Simulation summary

At the PBE0 level, triclinic LiAgAl$_{2}$Se$_{3}$Te in P1 shows a calculated VBM–CBM gap of 3.53 eV.

According to AM05, thortveitite (Sc$_{2}$Si$_{2}$O$_{7}$) in C2/m (at 6 GPa) has a calculated VBM–CBM gap of 4.44 eV.

At the rVV10 level, trigonal ordered Hf$_{0.25}$Zr$_{0.75}$Se$_{1.5}$Te$_{0.5}$ in P3m1 (+0.75% biaxial strain in the (0001) plane) shows a calculated VBM–CBM gap of 0.00 eV.

According to DFT-HSE06, orthorhombic TiVWSi$_{6}$ in Fmm2 has a calculated VBM–CBM gap of 0.00 eV.

According to HISS, tetragonal Na$_{2}$GaF$_{5}$ in P4/mmm has a calculated VBM–CBM gap of 8.64 eV.

At the PBEsol+D3(BJ) level, BaMgAl3 in I-4m2 (+1% uniaxial strain along [100]) shows a calculated VBM–CBM gap of 0.00 eV.

At the optB88-vdW level, hexagonal InAg in P6$_{3}$/mmc shows a calculated VBM–CBM gap of 0.00 eV.

According to DFT-PBEsol, BaSeI in Immm has a calculated VBM–CBM gap of 2.05 eV.

At the DFT-HSE06 level, trigonal ordered In$_{1.5}$Ga$_{0.5}$Sb in P-3m1 shows a calculated VBM–CBM gap of 0.00 eV.

At the evGW@r2SCAN level, MgHg2ZnTe4 in Pmm2 shows a calculated VBM–CBM gap of 1.22 eV.

At the DFT-r2SCAN level, trigonal K$_{2}$SnH$_{6}$ in P-3m1 shows a calculated VBM–CBM gap of 1.40 eV.

At the DFT-r2SCAN level, trigonal Mg$_{2}$CdZn$_{3}$Te$_{6}$ in P3m1 shows a calculated VBM–CBM gap of 1.69 eV.